Calculations on Cd1 Mg1 Pd3 Si1 in R3m (+0.8% uniaxial deformation along [1-100]) with r²SCAN yield a lowest optical phonon frequency at Γ (imaginary shown as negative) of -44.11 cm⁻¹.

With WC, we obtain for Co1 Rh1 Ta1 in P6₃/mmc (ε_biax = +1.5% in the (0001) plane) an electronic density of states near the Fermi level (within about 0.2 eV) of 0.978 states/eV per atom.

Calculations on BaSr2Ca2Te5 in C2/m with GGA-PBEsol yield a density of 4.867 g/cm^3, a mean nearest-neighbour (NN) spacing of 3.221 Å, a lattice constant a of 15.36 Å, a b lattice parameter of 4.638 Å, a cell length c of 11.36 Å and a β angle of the conventional unit cell of 119.6 degrees.

Calculations on AuAg in R-3m with PET-OMat-S (machine-learned potential) yield a volume of 17.8 Å³/atom.